Computed values

At the r²SCAN level, layered hexagonal (held flat) Al0.67Sc0.33N with Mg on 8.33% of the cation sites and O on 8.33% of the anion sites (stress-free, one quasi-random Al28Sc16Mg4N44O4 cell) (remark: not checked against measurements) shows an energy above the wurtzite phase of 74.6 meV per formula unit.
At the PBEsol level, NaCl-type GaN with Yb substituting 33.3% of the cations (fully relaxed, single Ga32Yb16N48 SQS) (remark: the same calculation in r2SCAN+rVV10 missed its lab check) shows an energy above the wurtzite phase of 376.4 meV per formula unit.
At the PBEsol level, rocksalt-structured AlN with 25% of its cation sites taken by Mg and 8.33% by Mo (fully relaxed, single Al32Mg12Mo4N48 SQS) (remark: the same calculation in r2SCAN+rVV10 missed its lab check) shows an energy above the wurtzite phase of 12.7 meV per formula unit.
At the r²SCAN+rVV10 level, sphalerite-type GaN with Sc occupying 16.7% of the cation sublattice (fully relaxed, single Ga40Sc8N48 SQS) (remark: not checked against measurements) shows an energy above the wurtzite phase of 45.1 meV per formula unit.
According to r²SCAN+rVV10, rocksalt-structured AlN with 16.7% of its cation sites taken by Mg and 16.7% by Ti (fully relaxed, single Al32Mg8Ti8N48 SQS) (remark: this method missed its lab check) has an energy above the wurtzite phase of 94.1 meV per formula unit.
At the r²SCAN level, a rocksalt (RS) AlN supercell with substitutional doping of 8.33 Be per 100 cations and 8.33 O per 100 anions (fully relaxed, single Al44Be4N44O4 SQS) (remark: the same calculation in r2SCAN+rVV10 missed its lab check) shows an energy above the wurtzite phase of 346.8 meV per formula unit.
At the r²SCAN+rVV10 level, layered hexagonal AlN, held flat, with Ge substituted on 12.5% of cation sites and 4.17% of cation sites left vacant for charge compensation (fully relaxed, single Al40Ge6N48 SQS) (remark: not checked against measurements) shows an energy above the wurtzite phase of 226.4 meV per formula unit.
At the HSE06 on r²SCAN+rVV10 geometries level, NaCl-type GaN with Dy substituting 8.33% of the cations (fully relaxed, single Ga44Dy4N48 SQS) (remark: the same calculation in r2SCAN+rVV10 missed its lab check) shows an energy above the wurtzite phase of 823.5 meV per formula unit.
At the r²SCAN level, B3-type GaN with cation-site occupancies of 8.33% Ca and 4.17% Ta (fully relaxed, single Ga42Ca4Ta2N48 SQS) (remark: not checked against measurements) shows an energy above the wurtzite phase of 66.3 meV per formula unit.
According to HSE06 on r²SCAN+rVV10 geometries, planar-constrained hexagonal h-Al0.75Sc0.25N with 4.17% of the cations replaced by Gd (fully relaxed, single Al34Sc12Gd2N48 SQS) (remark: not checked against measurements) has an energy above the wurtzite phase of 138.5 meV per formula unit.
According to PBEsol, NaCl-type Al0.67Sc0.33N with Y substituting 12.5% of the cations (fully relaxed, single Al26Sc16Y6N48 SQS) (remark: the same calculation in r2SCAN+rVV10 missed its lab check) has an energy above the wurtzite phase of 64.6 meV per formula unit.
At the r²SCAN+rVV10 level, B3-type AlN with cation-site occupancies of 8.33% Ca and 8.33% Si (fully relaxed, single Al40Ca4Si4N48 SQS) (remark: not checked against measurements) shows an energy above the wurtzite phase of 28.4 meV per formula unit.